Calculations on Mg on B's site next to N on B's site in h-BN [P63/mmc] (at the measured lattice, charge +2, spin 1/2, about C1 symmetry) with PBEsol on HSE06 geometries yield a net spin on all the B atoms of 0.05 electrons, a net spin on all the Mg atoms of 0.00 electrons and a net spin on all the N atoms of 0.95 electrons.